## Zn2Ga2O5 (R3m), -1.5% biaxial strain in the (10-10) plane
HSE06 results
strain normal to the (10-10) plane: 1.767 %

## InNb5 (P-62m, #189), keeping the Zr5In lattice
optB86b-vdW results
computed band gap: 0.0 eV

## ordered Mo0.5W1.5Ta (P2/m, #10)
MACE-MPA-0 (machine-learned potential) results
volume: 17 Å³ per atom

## FeLaSi3 (Fmm2, #42)
HSE06 results
density of states within about 0.4 eV of the Fermi level: 0.318 states/eV per atom

## F2La2SeTe (Amm2, #38)
r2SCAN+rVV10 results
volume: 23 Å³ per atom

## AsGaIn4P4 (I-4m2, #119)
HSE06 results
lowest optical phonon at the zone centre (negative if imaginary): 51.08 cm⁻¹

## BaGa2In2 (I4/mmm, #139)
HSE06 results
energy of formation: -0.5 eV per atom

## C3Ta3Ti2W (P3m1, #156)
LDA results
energy of formation: -0.6 eV per atom

## Ag2CaGeCl6 (R3)
r²SCAN results
remark: doubtful
hole mass (harmonic mean over directions): 2.070 m_e

## B3Mo (R-3m, #166), (0001) biaxial strain, ε = +2.4%
PBEsol results
remark: without LO-TO splitting
top optical phonon: 877 cm⁻¹

## Nb2Rh (I4/mcm, #140)
r²SCAN results
energy of formation: -0.3 eV per atom

## Bi3CsZn4 (P4/mmm, #123)
HSE06 results
elastic constant C33: 29.83 GPa
elastic constant C44: 9.65 GPa
Poisson's ratio (Hill average): 0.310
longitudinal speed of sound in a polycrystal: 2.295 km/s
transverse speed of sound in a polycrystal: 1.204 km/s
elastic Debye temperature: 128.4 K

## As5Ga7Sb2 (I-4m2, #119)
GFN1-xTB (tight binding) results
remark: without LO-TO splitting
top optical phonon: 241 cm⁻¹

## HfIr2Sc3 (Fmm2, #42)
HSEsol results
remark: without LO-TO splitting
top optical phonon: 247 cm⁻¹

## KNa2POS3 (Cm), +1.5% biaxial strain in the (001) plane
revM06 results
computed smallest direct gap: 5.981 eV

## GeSe6SiZn2 (R3, #146), ε_[0001] = -1.5%, uniaxial
r2SCAN+D3(BJ) results
mean transverse strain: 0.106 %